We ran DFT (PBEsol) on N_1 on Cu(110) (remark: not checked against measurements) and found that its E_ads (vs. isolated atom, negative = bound) is -4.717 eV.
When Cu/W(2 ML)/Mo(110) (single adatom, pseudomorphic film) is calculated with RPBE (remark: the same calculation in r2SCAN+rVV10 missed its lab check on metal adatoms; the added element's arrangement is assumed), the E_ads (vs. isolated atom, negative = bound) is -3.027 eV.